[PET-OMAD-S (machine-learned potential)] YLuAsBi(11-20) (R3m), 4.2-Å-thick slab: surface formation energy = 0.85 J/m2
[DFT (PBE)] Mo2Ti2CN(100) (I-4m2), 6.4-Å-thick slab: surface formation energy = 1.93 J/m2
[DFT (PBE)] VAu4 (I4/m), (110) surface, 13.8 Å film: surface formation energy = 1.04 J/m2
[DFT (PBE)] lanthanum yttriate(11-20) (P-3m1), 5.6-Å-thick slab (remark: doubtful: it includes the strain energy of another functional's geometry): surface formation energy = 1.16 J/m2
[PET-OMat-S (machine-learned potential)] L12 PdFe3(111), 6.5-Å-thick slab: surface formation energy = 1.85 J/m2
[SevenNet-l3i5 (machine-learned potential)] MoTi3N2(100) (Imm2), 8.3-Å-thick slab: surface formation energy = 1.76 J/m2
[PET-OMat-S (machine-learned potential)] Hf4N3(100) (I4/mmm), 6.8-Å-thick slab: surface formation energy = 1.62 J/m2
[DFT (r2SCAN)] lutetium sesquiselenide(010) (Immm), 5.5-Å-thick slab: surface formation energy = 0.41 J/m2
[DFT (PBE)] ZnRhIrGe(110) (F-43m), 8.6-Å-thick slab: surface formation energy = 1.12 J/m2
[DFT (LDA)] Cs2Ga2Br3Cl3 (Fmm2), (110) surface, 15.0 Å film (remark: doubtful: it includes the strain energy of another functional's geometry): surface formation energy = 0.26 J/m2
[DFT (PBEsol)] Sn2VSc(100) (Pmn21), 4.2-Å-thick slab: surface formation energy = 1.05 J/m2
[RPBE] yttrium monoaluminate(11-20) (R-3c), 10.6-Å-thick slab (remark: doubtful: it includes the strain energy of another functional's geometry): surface formation energy = 1.17 J/m2
[DFT (PBE)] CdBaSbF(100) (P4/nmm), 7.0-Å-thick slab: surface formation energy = 0.48 J/m2
[EAM (force field)] PdCo2Fe(110) (P4mm), 7.5-Å-thick slab: surface formation energy = 1.84 J/m2
[revPBE] CsNiCl3-type caesium cadmium bromide(10-10), 20.5-Å-thick slab (remark: doubtful: it includes the strain energy of another functional's geometry): surface formation energy = 0.06 J/m2
[rigid-ion Morse (force field)] hexagonal gadolinium(III) oxide(0001), 17.5-Å-thick slab: surface formation energy = 0.55 J/m2